Crystal; Space group; Method; Result
Cs5Rb3F8; R-3m; r2SCAN; "in-plane (ab) electron effective mass 0.44 m₀; electron effective mass along c 0.45 m₀"
CrO8P2Ti; No. 1; r2SCAN+U; electron effective mass m_e* along the a direction 42 m₀
TaF5; C2/c; r2SCAN+rVV10; "effective electron mass at 2° to the c direction 1.3 m₀; effective electron mass at 2° to the a* axis 26 m₀"
In3Na4O8Ru; No. 166; r2SCAN; "in-plane (ab) electron effective mass 0.63 m₀; electron effective mass along c 1.9 m₀"
C12H14N4O4Zn; No. 15; r2SCAN+rVV10; "electron effective mass m_e* at 6° from the (001) normal 4.2 m₀; b-axis electron effective mass 9.8 m₀; conduction-band effective mass at 6° from the a axis 12 m₀"
Cs2F5NbO; No. 107; r2SCAN; in-plane (ab) electron effective mass 20 m₀
C15H22AlNO; P-1; r2SCAN+rVV10; "electron effective mass m_e* at 7° from the (001) normal 1.5 m₀; effective electron mass at 4° to the a* axis 2.1 m₀; electron effective mass at 2° from the b axis 16 m₀"
Cd2Cs2S2Se; No. 12; r2SCAN+rVV10; "conduction-band effective mass at 10° from the a axis 0.23 m₀; b-axis electron effective mass 0.28 m₀; electron effective mass m_e* at 10° from the (001) normal 0.41 m₀"
RbAlH2; Pnma; r2SCAN; "b-axis electron effective mass 0.11 m₀; electron effective mass along c 0.95 m₀; electron effective mass m_e* along the a direction 1.5 m₀"
CrF4Na; No. 14; r2SCAN+U; "electron effective mass along c 1.5 m₀; b-axis electron effective mass 1.6 m₀"
HgCdGe2O6; C2/c; r2SCAN; "electron effective mass m_e* at 21° from the (001) normal 0.27 m₀; b-axis electron effective mass 0.42 m₀; m_e* (3° from [10−1]) 0.44 m₀"
F7HoIr; No. 4; r2SCAN; "b-axis electron effective mass 23 m₀; conduction-band effective mass at 21° from the a axis 41 m₀"